Simulation summary

HSE06+D3(BJ) predicts that BiSbAs2 in R3m has a C33 of 57.15 GPa, a C44 of 18.20 GPa and a Poisson's ratio ν_H in the Hill approximation of 0.249.
PBEsol gives Ca1 P1 Ru2 Si1 in #107 a C33 of 178.8 GPa, a C44 of 75.15 GPa, an isotropically averaged Drude plasma energy of 3.974 eV, a basal-plane Drude plasma energy ħω_p of 3.832 eV, an unscreened plasma frequency along c of 4.245 eV and a directionally averaged resistivity–mean free path product of 13.82 10⁻¹⁶ Ω m².
PBEsol gives In3 La1 Lu2 in #123 a C33 of 84.48 GPa, a C44 of 51.65 GPa and a Poisson's ratio ν_H in the Hill approximation of 0.307.
r²SCAN predicts that MgCu2SiTe4 in I-42m has a C33 of 68.93 GPa, a C44 of 31.03 GPa, a Poisson's ratio ν_H in the Hill approximation of 0.332, a v_L (polycrystal) of 4.192 km s⁻¹, a speed of sound (shear waves, polycrystal) of 2.102 km s⁻¹ and a θ_D from elastic constants of 231.8 K.
PBEsol gives Ru2Ni in P-62m a C33 of 548.5 GPa, a C44 of 117.0 GPa, an isotropically averaged Drude plasma energy of 4.700 eV, a basal-plane Drude plasma energy ħω_p of 4.343 eV, an unscreened plasma frequency along c of 5.342 eV and a directionally averaged resistivity–mean free path product of 7.093 10⁻¹⁶ Ω m².
PBEsol predicts that As1 La1 Sc1 in #129 has a C33 of 123.3 GPa, a C44 of 20.62 GPa, an isotropically averaged Drude plasma energy of 3.038 eV, a basal-plane Drude plasma energy ħω_p of 3.339 eV, an unscreened plasma frequency along c of 2.323 eV and a directionally averaged resistivity–mean free path product of 15.73 10⁻¹⁶ Ω m².
PBEsol predicts that Ba1 Lu2 Se3 in #164 has a C33 of 97.88 GPa, a C44 of 59.49 GPa, a Poisson's ratio ν_H in the Hill approximation of 0.277, a v_L (polycrystal) of 3.797 km s⁻¹, a speed of sound (shear waves, polycrystal) of 2.107 km s⁻¹ and a θ_D from elastic constants of 239.3 K.
PBEsol predicts that LiMg2AlO4 in I-42m has a C33 of 136.3 GPa, a C44 of 83.09 GPa, a Poisson's ratio ν_H in the Hill approximation of 0.309, a v_L (polycrystal) of 7.913 km s⁻¹, a speed of sound (shear waves, polycrystal) of 4.162 km s⁻¹ and a θ_D from elastic constants of 621.0 K.
PBEsol gives C1 N2 Ti1 V2 in #107 a C33 of 574.1 GPa, a C44 of 164.0 GPa, an isotropically averaged Drude plasma energy of 5.808 eV, a basal-plane Drude plasma energy ħω_p of 6.911 eV, an unscreened plasma frequency along c of 2.378 eV and a directionally averaged resistivity–mean free path product of 7.000 10⁻¹⁶ Ω m².
PBEsol predicts that BaCa2LaCu in P4/mmm has a C33 of 51.81 GPa, a C44 of 13.99 GPa, an isotropically averaged Drude plasma energy of 2.374 eV, a basal-plane Drude plasma energy ħω_p of 2.181 eV, an unscreened plasma frequency along c of 2.719 eV and a directionally averaged resistivity–mean free path product of 23.63 10⁻¹⁶ Ω m².
PBEsol gives Ge1 Hf1 Y1 in #129 a C33 of 184.2 GPa, a C44 of 49.70 GPa, an isotropically averaged Drude plasma energy of 3.038 eV, a basal-plane Drude plasma energy ħω_p of 3.498 eV, an unscreened plasma frequency along c of 1.796 eV and a directionally averaged resistivity–mean free path product of 17.81 10⁻¹⁶ Ω m².
PBEsol predicts that Cd3 Pb1 S4 in #121 has a C33 of 61.89 GPa, a C44 of 5.57 GPa, a Γ-point frequency of the computational cell's topmost phonon branch of 280.4 cm⁻¹, a Poisson's ratio ν_H in the Hill approximation of 0.438, a v_L (polycrystal) of 3.504 km s⁻¹ and a speed of sound (shear waves, polycrystal) of 1.164 km s⁻¹.
PBEsol gives ordered RhNiAs0.5P0.5 in #99 a C33 of 412.9 GPa, a C44 of 83.40 GPa, an isotropically averaged Drude plasma energy of 3.253 eV, a basal-plane Drude plasma energy ħω_p of 3.434 eV, an unscreened plasma frequency along c of 2.859 eV and a directionally averaged resistivity–mean free path product of 29.53 10⁻¹⁶ Ω m².
PBEsol predicts that Co1 Cr1 N2 in #186 has a C33 of 962.8 GPa, a C44 of 106.3 GPa, a Poisson's ratio ν_H in the Hill approximation of 0.286, a v_L (polycrystal) of 8.854 km s⁻¹, a speed of sound (shear waves, polycrystal) of 4.846 km s⁻¹ and a θ_D from elastic constants of 796.1 K.
PBEsol predicts that Cu1 Ru1 in #99 has a C33 of 251.0 GPa, a C44 of 142.4 GPa, an isotropically averaged Drude plasma energy of 5.442 eV, a basal-plane Drude plasma energy ħω_p of 6.298 eV, an unscreened plasma frequency along c of 3.087 eV and a directionally averaged resistivity–mean free path product of 6.839 10⁻¹⁶ Ω m².
PBEsol gives ordered PbGe0.5Sn0.5 in #156 a C33 of 61.67 GPa, a C44 of 12.83 GPa, a Poisson's ratio ν_H in the Hill approximation of 0.331, a v_L (polycrystal) of 2.796 km s⁻¹, a speed of sound (shear waves, polycrystal) of 1.405 km s⁻¹ and a θ_D from elastic constants of 143.8 K.